Calculated properties

Ge4Te3S in No. 221 by GGA-PBE → shear modulus (Hill average) 41.87 GPa, Young's modulus (Hill average) 98.63 GPa, highest zone-centre vibration of the computed cell 95.74 cm⁻¹, Poisson's ratio (Hill average) 0.178, longitudinal speed of sound in a polycrystal 4.324 km/s, transverse speed of sound in a polycrystal 2.707 km/s
GaAl3P2As2 in Pm, neutral As-on-P antisite (next to 3 Al and 1 Ga), 32-atom cell by GGA-PBE → mean outward shift of the defect site's first shell of neighbours 0.067 Å, largest shift of a host atom 0.069 Å
magnesium zinc oxide Mg3ZnO4 in No. 221, aluminum replacing zinc (Al(Zn)), substituted fraction x = 1/8 by GGA-PBEsol → lattice constant a 4.234 Å, mean distance from the doped site to its 6 nearest neighbours 1.951 Å, change in volume per atom 0.471 %
scandium indium aluminum nitride Sc2In3AlN6 in No. 12 by PET-OMAD-S (machine-learned potential) → shear modulus (Hill average) 106.0 GPa, Young's modulus (Hill average) 268.1 GPa, Poisson's ratio (Hill average) 0.265, longitudinal speed of sound in a polycrystal 7.077 km/s, transverse speed of sound in a polycrystal 4.004 km/s, elastic Debye temperature 588.8 K
In2Al5AsSb3P3 in Cm by GGA-PBEsol → formation energy -0.3 eV/atom
yttrium aluminum oxide YAlO3 in No. 155 by r²SCAN → formation energy -3.4 eV/atom; vs experiment: YAlO3 (perovskite, Pnma): formation enthalpy -1813.4 kJ/mol (298 K)
monoclinic HfO2(010) in No. 14, slab thickness = 5.2 Å by HSE03 → calculated band gap 2.9 eV; vs experiment: bulk HfO2 (monoclinic, P21/c): band gap 5.7 eV
GaAl5As4Sb2 in No. 1, silicon replacing aluminum (Si(Al)) (site 3 of 5), substituted fraction x = 1/10 by HSE (remark: doubtful) → net spin moment of the cell 0.488 μB, largest spin moment on one atom 0.039 μB